Simulation summary

Task: estimate the r2SCAN result for the SnBrF(100) surface in P21/c, No. 14.
Answer: surface energy per unit area 0.06 J/m^2

Q: What does phonons at Γ and the response to a field (r2SCAN+rVV10) give for Mg5Bi2Sb8 in I4122, No. 98 (temperature: 900, bands: hse06, carriers: electrons, doping: 19)?
A: The static relative permittivity supplied to AMSET is 19.6 and the effective polar optical phonon energy ħω_po is 16 meV.

Q: What does r2SCAN+U give for V2Mo2O11 in C2/m?
A: The total magnetic moment per atom is 0.00 μB/atom.

Q: What does r2SCAN give for La2Sb2O7 in Fd-3m, No. 227?
A: The E_form is -2.44 eV atom⁻¹.

Q: What does r2SCAN give for the (01-18) surface of Ti3TaN4 in R-3m?
A: The surface energy per unit area is 1.38 J/m^2.

Q: What does r2SCAN give for Pt2B in Pnnm, No. 58?
A: The total magnetic moment per atom is 0.00 μB/atom.

Task: estimate the r2SCAN0 result for pyrochlore-type Sc2Si2O7.
Answer: theoretical E_g^dir 6.93 eV, crystal density 4.36 g cm⁻³ and formation energy with respect to competing phases 73 meV atom⁻¹
As measured, it has a density of 4.28 g/cm³ (pyrochlore).

Task: estimate the r2SCAN+rVV10 result for the (21-30) surface of wurtzite GaSb in P63mc.
Answer: surface energy per unit area 0.62 J/m^2

Q: What does r2SCAN+rVV10 give for NaBi3S5 in C2/m (remark: without LO-TO splitting)?
A: The highest Γ-point phonon frequency is 315 1/cm.

Task: estimate the r2SCAN result for wurtsalt ZnZrN2 in P3m1, No. 156 (carriers: holes, per-atom: 0.1).
Answer: r2SCAN superconducting transition temperature at a doping of 0.1 holes per atom 0.2 K, anisotropic T_c at a doping of 0.1 holes per atom (r2SCAN) 0.2 K, r2SCAN electron-phonon coupling constant λ at a doping of 0.1 holes per atom 0.31 and logarithmic average frequency of the Eliashberg function α²F(ω) from r2SCAN with 0.1 doped holes per atom 26.8 meV

Task: estimate the r2SCAN result for Ba2TaO4 in I4/mmm, No. 139.
Answer: width of the transparency window above the lowest plasmon 3.07 eV, spectral width of the hyperbolic region 0.41 eV, chroma in the L*a*b* color space 22, perceptual lightness L* 28, color coordinate a* 21 and b* component in CIE L*a*b* color space -6

Q: What does r2SCAN give for Ga3AlO6 in R3?
A: The V/N is 9.4 Å3/atom.